Simulation summary

| compound | system | functional | remark | Ga IAO charge (ground state) [e] |
|---|---|---|---|---|
| all-amorphous SiO2-on-InGaZnO4 stack | Ga atom (bonded to 4 O at 1.81 to 1.95 Å; 3.4 Å from the defect's centre; 3.6 Å into the amorphous InGaZnO4 from the interface) at an O vacancy with 2 N in place of 2 O beside it (charge 0; 1.0 Å into the amorphous InGaZnO4 from the interface) in a stack | HSE06 | one small model of the interface; includes a wider rearrangement of the stack | 1.09 |
| Si3N4 on the polar faces of GaN | Ga atom (bonded to 4 N at 1.87 to 1.99 Å; 3.0 Å from the defect's centre; 1.4 Å into the GaN from the interface at the N face (000-1) of GaN) at a Si dangling bond (backed by three N) (charge 0; spin moment 1 μB; 1.0 Å into the amorphous Si3N4 from the interface at the N face (000-1) of GaN) in a stack | HSE06 | one small model of the interface | 0.84 |